Within r²SCAN+U shifted to the HSE06 gap, Cr₂RhWO₈ [Cmmm, orthorhombic] is found to have a direct absorption coefficient at 589 nm of 15 per μm.

Within r²SCAN+rVV10 shifted to the HSE06 gap, NaPdCl₄ [P2₁/c, monoclinic] is found to have a direct absorption coefficient at 589 nm of 14 per μm.